Calculations on ordered In0.6Al0.4As (R-3m) with MS1 yield an atomic volume of 21 Å³/atom.

Calculations on HgGa4P4Te (R3m) with DFT-PBEsol yield an atomic volume of 22 Å³/atom.

With MS0, we obtain for intermetallic MnNiAl2 (P4/mmm) an atomic volume of 12 Å³/atom.

With r²SCAN+D3(BJ), we obtain for tetradymite-type Bi2Te2Se (R-3m) (+0.75% uniaxial strain along [1-100]) an atomic volume of 33 Å³/atom.

With DFT-r2SCAN, we obtain for the vanadium manganese silicide V3Mn4Si (R-3m) (remark: doubtful) an atomic volume of 12 Å³/atom.

With r²SCAN+D3(BJ), we obtain for Ga2InTeSe2 (P3m1) (at a pressure of 1.5 GPa) an atomic volume of 27 Å³/atom.

With DFT-HSE06, we obtain for Al3Cu3SeS5 (P31m) an atomic volume of 17 Å³/atom.

With DFT-r2SCAN, we obtain for Zr3VO (Cmcm) (spins ferromagnetic) an atomic volume of 17 Å³/atom.